Computed values

Σ79 (10 7 3)[-111] symmetric tilt grain boundary in bcc W by r2SCAN -> largest interstitial site radius, taken to the nearest atomic centre rather than the atom's surface 2.17 angstrom